Simulation summary

Formula & Symmetry & Theory & Result \\
\hline
ZnLiPSe$_4$ & I$\bar{4}$ & r2SCAN+rVV10 & elastic constant C$_{11}$ 47.2 GPa; elastic constant C$_{12}$ 14.5 GPa; elastic constant C$_{13}$ 26.0 GPa; elastic constant C$_{33}$ 39.4 GPa; elastic constant C$_{44}$ 21.4 GPa; elastic constant C$_{66}$ 12.1 GPa \\
SnLa$_6$S$_4$ & Cmcm & r2SCAN+rVV10 & ρλ product along the least favorable axis 45.1 ×10⁻¹⁶ Ω m²; degree of transport spin polarisation -21 % \\
CoMg$_{14}$CuO$_{16}$ & Pmmm & r2SCAN+U shifted to the HSE06 gap & lowest photon energy with direct absorption coefficient α$_{dir}$ ≥ 1 μm⁻¹ 3.06 eV; theoretical offset of the absorption onset above the band gap 0.06 eV; lowest photon energy with direct absorption coefficient α$_{dir}$ ≥ 10 μm⁻¹ 3.06 eV; absorption coefficient at 589 nm from direct transitions 0.00 per μm; maximum theoretical PV efficiency for a 0.5-micrometer-thick absorber (direct absorption only) 3.1 % \\
Cs2SiSe4 & C2/m & r2SCAN+rVV10 & cesium 5p occupation number per atom 6.0; occupied Cs 5p band center relative to the valence band maximum -7.76 eV; silicon 3p occupation number per atom 2.3; selenium 4p occupation number per atom 4.6; occupied Se 4p band center relative to the valence band maximum -1.83 eV \\